First-principles data

1. orthorhombic Ca3Rh2P2 in Pbcm: r2SCAN meta-GGA states at the Fermi level 0.22 per eV per atom
2. Sc5Mg2Rh2Ga in P4/mbm: r2SCAN meta-GGA states at the Fermi level 0.83 per eV per atom
3. orthorhombic VFeCoNi in Pmmm: r2SCAN meta-GGA states at the Fermi level 0.44 per eV per atom
4. orthorhombic Ru2PdGa3 in Cmmm: r2SCAN meta-GGA states at the Fermi level 0.20 per eV per atom
5. hexagonal La5Ge3 in P63/mcm: r2SCAN meta-GGA states at the Fermi level 0.68 per eV per atom
6. orthorhombic Ca3Pd3In in Cmcm: r2SCAN meta-GGA states at the Fermi level 0.44 per eV per atom
7. tetragonal Ca5Pd2Sn in I4/mcm: r2SCAN meta-GGA states at the Fermi level 0.57 per eV per atom
8. orthorhombic Cs3CdBr6 in Cmc21: r²SCAN+rVV10 states at the Fermi level 0.046 per eV per atom
9. Hf2FePt9 in P4/mmm: r2SCAN meta-GGA states at the Fermi level 0.34 per eV per atom
10. cubic SrCaAuSn in F-43m: r2SCAN meta-GGA states at the Fermi level 0.55 per eV per atom
11. MoCo2Zn in P4/mmm: r2SCAN meta-GGA states at the Fermi level 0.47 per eV per atom
12. cubic Mg2AuZn in Fm-3m: r2SCAN meta-GGA states at the Fermi level 0.27 per eV per atom
13. orthorhombic LaCuAuGa2 in Imm2: r2SCAN meta-GGA states at the Fermi level 0.57 per eV per atom
14. tetragonal CaRu2SiAs in I4mm: r2SCAN meta-GGA states at the Fermi level 0.55 per eV per atom
15. tetragonal Pd2Pt5Cu in I4/mmm: r2SCAN meta-GGA states at the Fermi level 1.06 per eV per atom
16. orthorhombic Mg5Pd2 in Ibam: r2SCAN meta-GGA states at the Fermi level 0.34 per eV per atom